| compound | space group | case | functional | remark | result |
|---|---|---|---|---|---|
| Nb5Mn intermetallic | P4/mmm | (1 0 1) slab, film thickness 9.1 Å | HISS | - | density of states within about 0.2 eV of the Fermi level 0.692 states/eV per atom |
| GdNiAl intermetallic | P-62m | (10-10) slab, film thickness 5.9 Å | HSE06 hybrid DFT | - | density of states within about 0.2 eV of the Fermi level 0.505 states/eV per atom; spin polarisation near the Fermi level 22.50 %; largest spin moment on one atom 7.184 μB |
| Zr2MnRh | - | (110) film, about 11 Å thick, with Fe for the outermost Mn | EV93 | - | density of states within about 0.2 eV of the Fermi level 0.769 states/eV per atom |
| NiSn intermetallic | P6/mmm | (10-10) slab, film thickness 10.6 Å | r²SCAN+rVV10 | - | density of states within about 0.2 eV of the Fermi level 0.613 states/eV per atom |
| CaAg4ZnGa2 intermetallic | R-3m | - | HSE06 hybrid DFT | - | density of states within about 0.2 eV of the Fermi level 0.284 states/eV per atom |
| MgPd5Zn2 intermetallic | I4/mmm | (1 0 0) slab, film thickness 6.1 Å | BEEF-vdW | doubtful | density of states within about 0.2 eV of the Fermi level 0.324 states/eV per atom |
| silver indium telluride AgInTe2 | P3m1 | - | r2SCAN meta-GGA | - | density of states within about 0.2 eV of the Fermi level 0.120 states/eV per atom |
| cobalt silicide Co5Si | P4/mmm | - | r2SCAN meta-GGA | - | density of states within about 0.2 eV of the Fermi level 0.561 states/eV per atom; spin polarisation near the Fermi level -47.21 %; largest spin moment on one atom 1.969 μB |
| dysprosium copper arsenide DyCuAs2 | P4/nmm | - | LDA+U | doubtful | density of states within about 0.2 eV of the Fermi level 0.245 states/eV per atom |
| LaYBi | P4/nmm | (100) surface, 6.9 Å film | DFT (PBEsol) | - | density of states within about 0.2 eV of the Fermi level 1.785 states/eV per atom |
| Nb2Pd intermetallic | Fmmm | (1 0 0) slab, film thickness 9.0 Å | vdW-DF2 | - | density of states within about 0.2 eV of the Fermi level 1.134 states/eV per atom |
| chromium phosphide CrP2 | C2/m | - | HSE03 | - | density of states within about 0.2 eV of the Fermi level 0.133 states/eV per atom |
| Nb3Ni2 intermetallic | I4/mmm | (1 1 0) slab, film thickness 6.8 Å | AM05 | - | density of states within about 0.2 eV of the Fermi level 1.242 states/eV per atom |
| aluminum silicide Al4Si | I4/m | (0 0 1) slab, film thickness 14.1 Å | r2SCAN meta-GGA | - | density of states within about 0.2 eV of the Fermi level 0.376 states/eV per atom |
| tantalum silver fluoride Ta2AgF12 | P-1 | 2D sheet, 2L | r²SCAN+SOC | - | density of states within about 0.2 eV of the Fermi level 0.375 states/eV per atom |
| Ba3Ag5 intermetallic | - | thin film exposing the (110) face, around 9 angstroms thick, outermost barium swapped out for calcium | AM05 | - | density of states within about 0.2 eV of the Fermi level 0.464 states/eV per atom |